Calculated properties

Q: What does HSE06@PBE give for the (100) surface plane of orthorhombic TaNbO<sub>5</sub> (space group Pmn2<sub>1</sub>) (t<sub>film</sub> = 9.5 Å)?
A: The calculated bandgap energy is 4.08 eV.

Task: estimate the HSE06@PBE result for an ultrathin sheet of ordered GaTe<sub>0.5</sub>S<sub>0.5</sub>.
Answer: calculated bandgap energy 1.52 eV

Task: estimate the HSEsol result for trigonal GeSi<sub>2</sub> (space group P3m1).
Answer: calculated bandgap energy 1.10 eV

Task: estimate the HSE06@PBE result for the (001) surface plane of B1 CsI (t<sub>film</sub> = 3.8 Å).
Answer: calculated bandgap energy 4.73 eV
As measured, bulk CsI (B2 (CsCl-type), Pm-3m) has a band gap of 6.3 eV.

Q: What does GGA-PBEsol give for orthorhombic HfTiCSi (space group Pmn2<sub>1</sub>)?
A: The calculated bandgap energy is 0.00 eV.

Q: What does LAK give for a thin film exposing the (101) face of TiO<sub>2</sub> (slab thickness of about 10 Å)?
A: The calculated bandgap energy is 2.63 eV.

Task: estimate the GGA-PBE result for hexagonal MnPdGe (space group P-62m).
Answer: calculated bandgap energy 0.00 eV

Q: What does HSE06@PBE give for B2 KBr?
A: The calculated bandgap energy is 4.95 eV.
In the lab, KBr (rock-salt, Fm-3m) shows a band gap of 7.5 eV (approximate).